Li<sub>2</sub>RhGa (F-43m), neutral Rh vacancy, 32-atom supercell, referenced to the pure elements by PET-OMAD-S (machine-learned potential) -> defect formation enthalpy ΔH<sub>f</sub> 1.24 eV
Ga<sub>5</sub>P<sub>4</sub>Sb (Cm), neutral Ga self-interstitial, 30-atom supercell, referenced to the pure elements by LDA (remark: doubtful: it includes the strain energy of another functional's geometry) -> defect formation enthalpy ΔH<sub>f</sub> 2.69 eV
WMo<sub>3</sub>S<sub>6</sub>Se<sub>2</sub> (Imm2), neutral S-on-Se antisite, 24-atom supercell, referenced to the pure elements by MACE-MPA-0 (machine-learned potential) (remark: doubtful: it includes the strain energy of another functional's geometry) -> defect formation enthalpy ΔH<sub>f</sub> -0.46 eV
Rb<sub>2</sub>PbTe<sub>2</sub> (Ibam), neutral Pb vacancy, 30-atom supercell, referenced to the pure elements by r2SCAN+rVV10 (remark: doubtful: it includes the strain energy of another functional's geometry) -> defect formation enthalpy ΔH<sub>f</sub> 1.17 eV
In<sub>4</sub>NAs<sub>2</sub>Sb (R3m), neutral In-on-As antisite (site 1 of 2), 32-atom supercell, referenced to the pure elements by PBEsol -> defect formation enthalpy ΔH<sub>f</sub> 1.70 eV
Sr<sub>2</sub>Au<sub>4</sub>Al<sub>3</sub>Ge (P-4m2), neutral Al vacancy (4-fold site), 40-atom supercell, referenced to the pure elements by r2SCAN+SOC (remark: doubtful: it includes the strain energy of another functional's geometry) -> defect formation enthalpy ΔH<sub>f</sub> 0.57 eV
Nb14RuPt (Cmmm), neutral Nb vacancy (site 2 of 6), 32-atom cell, from the pure elements by r²SCAN -> defect formation enthalpy ΔH<sub>f</sub> 3.12 eV
Cr<sub>2</sub>TiHf<sub>2</sub>N<sub>5</sub> (R-3m), neutral Ti vacancy, 40-atom supercell, referenced to the pure elements by PBEsol -> defect formation enthalpy ΔH<sub>f</sub> 3.29 eV